MgZn4O5 (R3m), neutral Zn vacancy (site 1 of 4), 30-atom cell by DFT (PBE) => theoretical width of the largest electronic gap close to E_F 1.058 eV, theoretical HOMO-LUMO energy gap ΔE_HL 0.000 eV; vs experiment: Zn0.8Mg0.2O (alloy, wurtzite, P63mc): optical gap = 3.75 eV (film, 300 K, nominal composition, Mg fraction 0.1725 by EDX, Tauc plot of absorption)
Al1 Zr3 (Pm-3m) by BLYP (remark: doubtful: it includes the strain energy of another functional's geometry) => formation energy -0.28 eV per atom
Y2HfTiO7 (Cm), neutral O vacancy (site 2 of 5), 33-atom cell by DFT (PBEsol) => mean outward NN displacement Δr around the defect 0.040 Å, maximum atomic displacement in the host lattice 0.181 Å
In3GaSe3S (Cm) by PBE+D4 (remark: doubtful: it includes the strain energy of another functional's geometry) => formation energy -0.51 eV per atom
ordered Ta0.5Nb0.5C (R-3m), B substituting for C, 1 out of 14 by revPBE => DOS within ~0.4 eV of E_F 0.327 states/eV per atom
ordered Ga0.4Al0.6Sb (R3m), neutral Sb vacancy (site 1 of 5), calculated in a cell of 30 atoms by DFT (PBE) => mean outward NN displacement Δr around the defect -0.173 Å, maximum atomic displacement in the host lattice 0.663 Å
Ca1 Sc1 Se2 Te2 Y1 (P2/m) by DFT (PBEsol) => formation energy -1.62 eV per atom
Rb2ClI (P4/mmm) by revPBE+D3(BJ) => G_H 8.85 GPa, polycrystalline Young's modulus (Hill) 22.37 GPa, c11 37.19 GPa, c12 4.65 GPa, c13 5.67 GPa
SnGe4Si (P1), As substituting for Sn, 1 in 6 by PBE+D3 (remark: doubtful: it includes the strain energy of another functional's geometry) => substitutional energy 0.17 eV
(010)-oriented Ba1 Cu1 F4 surface (Cmc2_1), 14.3 Å thin film by DFT (PBEsol) => E_surf 0.28 J m-2
(10-10)-oriented Co2 Ni1 Si6 surface (P-3m1), 13.0 Å thin film by DFT-LDA => DOS within ~0.2 eV of E_F 0.372 states/eV per atom
C4 Nb1 Si3 (P3m1), neutral Si vacancy (site 1 of 3), pure-element reservoirs, 32-atom supercell by rSCAN (remark: doubtful: it includes the strain energy of another functional's geometry) => E_f 6.77 eV
ordered Sn0.5Ge0.5Se (Pmc2_1), free-standing 2D crystal, 3-layer by HSE06@PBE => theoretical E_g (direct) 1.177 eV
Au2 Ni3 (R-3m) by DFT (PBEsol) => DOS within ~0.2 eV of E_F 1.352 states/eV per atom, spin polarization near E_F -70.94 %, highest spin moment of any atom 0.643 μB
Mn2FeNi (P4/mmm) by MACE-MPA-0 (machine-learned potential) (remark: without LO-TO splitting) => highest phonon wavenumber at q = 0 (without LO–TO splitting) 231 cm^-1
Hf3 O2 Sn2 Zr1 (C2) by SCAN (remark: doubtful: it includes the strain energy of another functional's geometry) => mixing energy relative to Hf3Zr3O2 and Hf3Sn3O2 in the P321 structure -73.87 meV atom⁻¹